Computed values

When the cleavage of the Ge–Si bond by HF in water for the GeHF2-SiH3 cluster model of SiGe (3 further explicit waters, etchant at 1 mol/L, direct path with no adduct) is calculated with ωB97M-V/C-PCM//B3LYP-D4 (remark: this method missed its lab check; the change with temperature is unreliable; ωB97M-V's barriers for Ge and SiGe are far above those from measured etch rates), the log10 of the per-bond transition state theory rate in s⁻¹ at 80 °C in 1 M etchant is -16.8.
We ran ωB97M-V/C-PCM//B3LYP-D4 on Si–O scission (cluster: Si(CH3)(OH)2-OH, model for: low-k SiCOH, etchant: aq. HF with H3O⁺) (3 further explicit waters, etchant at 1 mol/L, its parts already together, associative path) (remark: this method missed its lab check; the change with temperature is unreliable) and found that its common logarithm of the transition-state theory (TST) rate per bond per second with 1 molar pre-associated etchant at 80 °C is 1.1.
When the aqueous cleavage of the In-O bond of In(OH)2(H2O)-OIn(OH)2(H2O) (a cluster model of In2O3) by HF with H3O⁺ (3 further explicit waters, etchant at 1 mol/L, its parts already together, a path on which the metal first binds the new group) is calculated with LC-ωPBE-D3(BJ)/SMD//B3LYP-D4 (remark: this method missed its lab check; the change with temperature is unreliable; the metal has fewer neighbors than in many solids, so may react far more easily than its film; the metal may hold too few waters; ωB97M-V's barriers on metals are below measured ones; forms with a further bridge, which can be much lower, were left out), the common logarithm of the transition-state theory (TST) rate per bond per second with 1 molar pre-associated etchant at 80 °C is 3.4.
When the aqueous cleavage of the Ge-H bond of GeH(GeH3)2-H (a cluster model of germanium) by water (helped by HF) (3 further explicit waters, etchant at 1 mol/L, direct path with no adduct) is calculated with r2SCAN-D4/SMD//B3LYP-D4 (remark: this method missed its lab check; the change with temperature is unreliable; ωB97M-V's barriers for Ge and SiGe are far above those from measured etch rates), the log10 of the per-bond transition state theory rate in s⁻¹ at 80 °C in 1 M etchant is -9.7.
We ran PBE0-D3(BJ)/SMD//B3LYP-D4 on H3O⁺-assisted hydrolysis of Ga(OH)2(H2O)–PH2 (a cluster mimicking GaP) at the Ga–P bond in water (6 further explicit waters, etchant at 1 mol/L, hydrolysis) (remark: this method missed its lab check; the change with temperature is unreliable; the metal has fewer neighbors than in many solids, so may react far more easily than its film; the metal may hold too few waters; ωB97M-V's barriers on metals are below measured ones) and found that its log10 of the per-bond transition state theory rate in s⁻¹ at 80 °C in 1 M etchant is 3.9 and its log10 of the per-bond transition state theory rate in s⁻¹ at 160 °C in 1 M etchant is 5.6.
We ran r2SCAN-D4/SMD//B3LYP-D4 on Si–N bond cleavage by aqueous H2PO4⁻ in the silicon nitride cluster model Si(NH2)2(OH)-NHSiH3 (3 further explicit waters, etchant at 1 mol/L, associative path) (remark: this method missed its lab check; the change with temperature is unreliable; ωB97M-V's Si-N barriers are far below those from measured etch rates) and found that its log10 of the per-bond transition state theory rate in s⁻¹ at 80 °C in 1 M etchant is 6.9 and its log10 of the per-bond transition state theory rate in s⁻¹ at 160 °C in 1 M etchant is 6.2.
When the hydrolytic splitting of the SiF3-OB(OH)2 cluster (borosilicate glass model) at its Si-O linkage by H3O⁺ in acidic aqueous solution (3 further explicit waters, etchant at 1 mol/L, associative path) is calculated with PBE0-D3(BJ)/SMD//B3LYP-D4 (remark: this method missed its lab check; the change with temperature is unreliable; a lower path may exist; probably too high, as the hydronium must stay beside the bond), the log10 of the per-bond transition state theory rate in s⁻¹ at 80 °C in 1 M etchant is 0.7 and the log10 of the per-bond transition state theory rate in s⁻¹ at 160 °C in 1 M etchant is 1.1.
When Ge–Si bond oxidation in Ge(SiH3)(OH)2-SiH3 (SiGe model cluster) by aqueous HO2⁻ (2 further explicit waters, etchant at 1 mol/L, multistep oxidation) is calculated with PBE0-D3(BJ)/SMD//B3LYP-D4 (remark: this method missed its lab check; the change with temperature is unreliable; another path, with a much lower barrier, may be taken instead; ωB97M-V's barriers for Ge and SiGe are far above those from measured etch rates), the log10 of the per-bond transition state theory rate in s⁻¹ at 80 °C in 1 M etchant is 5.6.
We ran PBE0-D3(BJ)/SMD//B3LYP-D4 on Cl2-induced Ge–Ge bond oxidation in a Ge(GeH3)(OH)2-GeH3 cluster modeling elemental Ge under aqueous conditions (3 further explicit waters, etchant at 1 mol/L, one-step oxidation) (remark: this method missed its lab check; the change with temperature is unreliable; ωB97M-V's barriers for Ge and SiGe are far above those from measured etch rates) and found that its log10 of the per-bond transition state theory rate in s⁻¹ at 80 °C in 1 M etchant is 2.4.
When Ti–O bond cleavage in the titanium silicate cluster model Ti(OH)3–OSi(OH)3 by aqueous H2O2 with the reagent's O–O bond left intact (3 further explicit waters, etchant at 1 mol/L, a path on which the metal first binds the new group) is calculated with PBE0-D3(BJ)/SMD//B3LYP-D4 (remark: this method missed its lab check; the change with temperature is unreliable; a lower path may exist; the metal has fewer neighbors than in many solids, so may react far more easily than its film; the metal may hold too few waters; ωB97M-V's barriers on metals are below measured ones; forms with a further bridge, which can be much lower, were left out), the log10 of the per-bond transition state theory rate in s⁻¹ at 80 °C in 1 M etchant is 4.1.
When the reaction of the SiGe model cluster Si(GeH3)(OH)2-GeH3 with OH⁻ and N(CH3)4⁺ in water that breaks the Si–Ge bond (3 further explicit waters, etchant at 1 mol/L, its parts already together, associative path) is calculated with ωB97M-V/C-PCM//B3LYP-D4 (remark: this method missed its lab check; the change with temperature is unreliable; ωB97M-V's barriers for Ge and SiGe are far above those from measured etch rates), the common logarithm of the transition-state theory (TST) rate per bond per second with 1 molar pre-associated etchant at 80 °C is 4.7.
When rupture of the silicon–carbon bond of the low-k organosilicate model compound Si(OH)2F-CH3 by the HF2⁻ anion in an aqueous medium (3 further explicit waters, etchant at 1 mol/L, direct path with no adduct) is calculated with PBE0-D3(BJ)/SMD//B3LYP-D4 (remark: this method missed its lab check; the change with temperature is unreliable), the log10 of the per-bond transition state theory rate in s⁻¹ at 80 °C in 1 M etchant is -10.3.
When hydrolytic Si–N scission mediated by aqueous H2SO4 in a Si(OH)3-NHSiH3 cluster representing silicon nitride (3 further explicit waters, etchant at 1 mol/L, its parts already together, associative path) is calculated with PBE0-D3(BJ)/SMD//B3LYP-D4 (remark: this method missed its lab check; the change with temperature is unreliable; ωB97M-V's Si-N barriers are far below those from measured etch rates), the common logarithm of the transition-state theory (TST) rate per bond per second with 1 molar pre-associated etchant at 80 °C is 7.1 and the common logarithm of the transition-state theory (TST) rate per bond per second with 1 molar pre-associated etchant at 160 °C is 6.3.
We ran ωB97M-V/C-PCM//B3LYP-D4 on Si-O bond breaking by HF(aq) plus H3O⁺(aq) in SiO2 modeled as a Si(OSiH3)(OH)2-OH cluster (3 further explicit waters, etchant at 1 mol/L, its parts already together, associative path) (remark: this method missed its lab check; the change with temperature is unreliable) and found that its common logarithm of the transition-state theory (TST) rate per bond per second with 1 molar pre-associated etchant at 80 °C is 0.5.
We ran LC-ωPBE-D3(BJ)/SMD//B3LYP-D4 on Si-N scission by H3PO4 (aqueous, H-rich nitride or polysilazane cluster model SiH3-NHSiH3) (3 further explicit waters, etchant at 1 mol/L, direct path with no adduct) (remark: this method missed its lab check; the change with temperature is unreliable; ωB97M-V's Si-N barriers are far below those from measured etch rates) and found that its log10 of the per-bond transition state theory rate in s⁻¹ at 80 °C in 1 M etchant is 3.3 and its log10 of the per-bond transition state theory rate in s⁻¹ at 160 °C in 1 M etchant is 3.2.
We ran PBE0-D3(BJ)/SMD//B3LYP-D4 on H2PO4⁻-mediated Si–O bond scission in the SiO2 model cluster Si(OSiH3)(OH)2-OSiH3 in water (3 further explicit waters, etchant at 1 mol/L, associative path) (remark: this method missed its lab check; the change with temperature is unreliable) and found that its log10 of the per-bond transition state theory rate in s⁻¹ at 80 °C in 1 M etchant is 3.1 and its log10 of the per-bond transition state theory rate in s⁻¹ at 160 °C in 1 M etchant is 2.9.